Crystal; Space group; System; Theory; Remark; Result
La4BiS7 (lanthanum bismuth sulfide); P-4m2; P = 4 GPa; DFT (LDA); -; N(E) within ~0.4 eV of EF 0.210 states/eV per atom
PbN3Cl; P21/m; -; hybrid DFT (HSE06); -; computed bandgap 3.87 eV
AlBN2; Pmm2; P = 6 GPa; r2SCAN+rVV10; -; electron effective mass m* 0.61 m0
SrCuS2 (strontium copper sulfide); Cmcm; -; hybrid DFT (HSE06); doubtful: it includes the strain energy of another functional's geometry; formation energy from the elements -1.20 eV per atom
IrPd7; Fm-3m; -; DFT-PBEsol; -; "Poisson's ratio (Hill) 0.360; longitudinal sound velocity vl (polycrystalline) 4.875 km s⁻¹; transverse sound velocity vt of the polycrystalline aggregate 2.283 km s⁻¹; Debye temperature derived from elastic moduli 314.2 K"
NaLa2Se3 (sodium lanthanum selenide); P-3m1; -; SCAN; -; computed bandgap 0.00 eV
MgZrN2; P3m1; -; hybrid DFT (HSE06); -; incompressibility 181 GPa
KYbSe2; P63/mmc; -; DFT-PBEsol; without LO-TO splitting; highest optical phonon frequency at Γ 198 cm-1
Mg10N4SeS3; P1; -; PET-OMAD-S (machine-learned potential); -; "G_Hill 44.73 GPa; VRH Young's modulus 114.5 GPa; Poisson's ratio (Hill) 0.280; longitudinal sound velocity vl (polycrystalline) 7.101 km s⁻¹; transverse sound velocity vt of the polycrystalline aggregate 3.925 km s⁻¹; Debye temperature derived from elastic moduli 527.1 K"
BaYMn4P4 (barium yttrium manganese phosphide); P4/mmm; P = 3 GPa; HSE12s; -; magnetization M 1.79 Bohr magnetons per atom
LaNi2AsN; Cmcm; +4.5% shear strain between [001] and [010]; LDA (VWN); -; N(E) within ~0.2 eV of EF 0.711 states/eV per atom
Hg2Cd2S3Se; Pmm2; -; CAM-B3LYP; -; "absorption edge at α = 10 μm⁻¹ 3.925 eV; reflectivity at 589 nm 14.98 %; index of refraction at 589 nm 2.263; imaginary refractive index (589 nm) 0.000; index of refraction at 193 nm 2.267; imaginary refractive index (193 nm) 1.188"